First-principles data

| Crystal | Theory | Zr-I bond length in the transition state (breaking bond) [angstrom] | Rigid-slab imaginary frequency at the first-order saddle point, given as a positive number [1/cm] | net QTAIM charge on the adsorbate in the transition state [e] | ZPE correction to the forward barrier [eV] |
|---|---|---|---|---|---|
| reaction ZrI* → Zr* + I* on Al-terminated D023-ZrAl3(110) | rev-vdW-DF2 | 4.33 | 21 | -0.08 | -0.01 |